## amorphous indium gallium zinc oxide with an atomic ratio of In:Ga:Zn = 1:4:1, Ga atom (bonded to 4 O at 1.82 to 1.93 Å), undefected host, quenched structure no. 7
HSE06 on r2SCAN geometries results
remark: such values missed their lab check; a learned potential made the glass
quadrupole coupling C_Q of ⁷¹Ga: 23.1 MHz

## amorphous indium gallium zinc oxide with an atomic ratio of In:Ga:Zn = 2:3:1, Ga atom (bonded to 4 O at 1.83 to 1.86 Å) (the highest in coupling of 3 such), undefected host, quenched structure no. 7
HSE06 on r2SCAN geometries results
remark: such values missed their lab check; a learned potential made the glass; the sign means little, as η is near 1
quadrupole coupling C_Q of ⁷¹Ga: 15.8 MHz

## a-InGaO (In:Ga = 1:5), Ga atom (bonded to 5 O; 2.84 Å from the defect) at an O vacancy (charge +2; the missing O was bonded to 3 Ga; nearest metals Ga at 2.0 Å, Ga at 2.0 Å, Ga at 2.3 Å, Ga at 2.8 Å and Ga at 3.0 Å)
r²SCAN results
remark: such values missed their lab check; a learned potential made the glass
quadrupole coupling C_Q of ⁷¹Ga: 27.0 MHz
field-gradient asymmetry η: 0.69

## a-GaZnO (Ga:Zn = 1:1), Ga atom (bonded to 4 O; 2.96 Å from the defect) at an O vacancy holding one H (charge +1; as H on metal; the missing O was bonded to 1 Ga and 3 Zn; nearest metals Zn at 2.0 Å, Zn at 2.0 Å, Ga at 2.1 Å, Zn at 2.1 Å and Ga at 3.2 Å)
r²SCAN results
remark: such values missed their lab check; a learned potential made the glass; the sign means little, as η is near 1
quadrupole coupling C_Q of ⁷¹Ga: 4.9 MHz
field-gradient asymmetry η: 0.94

## Ga₂O₃ (amorphous), Ga atom (bonded to 5 O; 3.27 Å from the defect) at interstitial H (charge -1; as H on metal; nearest metals Ga at 1.5 Å, Ga at 2.4 Å, Ga at 3.1 Å, Ga at 3.2 Å and Ga at 3.3 Å)
HSE06 on r2SCAN geometries results
remark: such values missed their lab check; a learned potential made the glass; usually not the lowest form at this charge
quadrupole coupling C_Q of ⁷¹Ga: 8.0 MHz

## a-GaZnO (Ga:Zn = 5:1), Ga atom (bonded to 4 O at 1.80 to 1.92 Å), undefected host, quenched structure no. 6
HSE06 on r2SCAN geometries results
remark: such values missed their lab check; a learned potential made the glass
quadrupole coupling C_Q of ⁷¹Ga: -29.5 MHz

## a-GaZnO (Ga:Zn = 2:1), Ga atom (bonded to 5 O; to 4 O without the defect; 3.40 Å from the defect) at an O vacancy (charge +2; the missing O was bonded to 2 Ga and 1 Zn; nearest metals Zn at 2.2 Å, Ga at 2.9 Å, Ga at 3.4 Å, Ga at 3.4 Å and Zn at 3.4 Å)
LAK on r2SCAN geometries results
remark: such values missed their lab check; a learned potential made the glass; includes a lasting rearrangement of the glass; the sign means little, as η is near 1
quadrupole coupling C_Q of ⁷¹Ga: -8.5 MHz

## a-InGaO (In:Ga = 1:2), Ga atom (bonded to 4 O; 2.79 Å from the defect) at an O vacancy (charge 0; the missing O was bonded to 3 Ga; nearest metals Ga at 1.5 Å, In at 2.2 Å, Ga at 2.8 Å, Ga at 2.9 Å and Ga at 3.4 Å)
HSE06 on r2SCAN geometries results
remark: such values missed their lab check; a learned potential made the glass
quadrupole coupling C_Q of ⁷¹Ga: 13.7 MHz

## a-GaZnO (Ga:Zn = 1:2), Ga atom (bonded to 4 O at 1.80 to 1.90 Å) (the lower in coupling of 2 such), undefected host, quenched structure no. 5
r²SCAN results
remark: such values missed their lab check; a learned potential made the glass
quadrupole coupling C_Q of ⁷¹Ga: -19.9 MHz
field-gradient asymmetry η: 0.78